formula & space group & system & functional & theoretical electronic band gap [eV] \\
\hline
Zn2Cd2S3Se & P3m1 & (0001) plane strained biaxially by -1.5% & HSE06@PBE & 1.63 \\